Calculated properties

Formula, Space group, System, Theory, Remark, Average electron effective mass [m_0]
K2Ca2AsBi, "P4mm, #99", -, LDA, -, 0.21
Ba2TiSnO6, "P4/mmm, #123", at 12 GPa, GGA-PBE, doubtful, 0.66